At the HSE level, Mo2Si2Te7 (P312, #149) shows a calculated electronic band gap of 1.55 eV. According to r²SCAN, ZnGaON (Pmn21, #31) has a magnetic moment per atom of 0.00 μB/atom. At the r²SCAN level, Mg4Hf4Zr8N16H (I4mm) shows a magnetic moment per atom of 0.00 μB/atom. According to r2SCAN+D4, Hf8Te7 (I4mm, #107) has a density ρ of 9.58 g cm⁻³, a ΔE vs. competing phases of 110 meV atom⁻¹ and a total density of states (TDOS) at EF of 0.71 per eV per atom. According to the study of adsorption in HSE06 (starting from r2SCAN's structures), the Ti3Al7 (510) surface (C2/m, #12) has a ΔE_H* (HSE06) of -0.92 eV, a ΔE_N* (HSE06) of -2.13 eV and a HSE06 adsorption energy difference ΔE_H* − ΔE_N* of 1.21 eV. At the r²SCAN level, Ag5CuV2O8 (P1) shows a magnetic moment per atom of 0.00 μB/atom. At the r2SCAN, with faces that a learned potential relaxed and DFT didn't level, strontium pyrotantalate (Sr2Ta2O7) (Cmc21, #36) shows a 5 nm particle formation energy from slabs optimized with a machine learning potential rather than DFT of -3.201 eV/atom. According to r²SCAN, Co8Ga7Ge5 (P1, #1) has a density ρ of 8.17 g cm⁻³, a ΔE vs. competing phases of 100 meV atom⁻¹, an atomization energy per atom of 3.91 eV/atom and a total density of states (TDOS) at EF of 0.24 per eV per atom.